Hf5Si4 in P41212 | rev-vdW-DF2 | ΔHf(298 K), harmonic approximation: -0.788 eV atom⁻¹